trigonal KFeMo₂O₈ (P3̄m1, No. 164); r²SCAN+U; total magnetic moment per atom 0.00 μB per atom
orthorhombic ThIrB (P2₁2₁2₁, No. 19); r²SCAN; theoretical density 13.81 g/cc; cohesive energy of the solid 7.17 eV atom⁻¹; D(EF) 0.197 per eV per atom
monoclinic Ba₃CuBeO₅ (P2₁/m, No. 11); r²SCAN; theoretical density 5.21 g/cc; decomposition energy ΔEd (compound minus competing phases) 62 meV per atom; cohesive energy of the solid 5.21 eV atom⁻¹
Cu2MgO3 (Pmmn); r²SCAN; theoretical density 5.54 g/cc; decomposition energy ΔEd (compound minus competing phases) 28 meV per atom; cohesive energy of the solid 4.47 eV atom⁻¹
trigonal BaAlSiH (P3m1, No. 156); the Wannier-Mott model (on r²SCAN's masses and permittivity) (remark: by the Wannier-Mott model); theoretical electron–hole binding energy counted in the optical gap E_opt 0.03 eV
NiCu2Zn (P4/mmm); r²SCAN; formation energy from the elements -0.12 eV atom⁻¹
triclinic Li₃AsF₆ (P1̄, No. 2); r²SCAN; formation energy from the elements -2.77 eV atom⁻¹
orthorhombic Y₂Te₃ (Pnma, No. 62); TASK; theoretical direct–fundamental bandgap difference (TASK) 0.00 eV